Computed values

crystal, case, theory, remark, atomic spin population (Voronoi partitioning) [electrons]
4H-SiC, "complex formed by a F substitutional on C and an O interstitial defect, 4H polytype, charge 0, spin 1/2, on the quasi-cubic site of C, about Cs symmetry, nucleus: Si with 4 C at 1.88 to 1.92 Å, 2.85 Å from the atom with the most spin, mean of 2 alike", DD-PBE0 on HSE06 geometries, probably depends on the cell's size, 0.046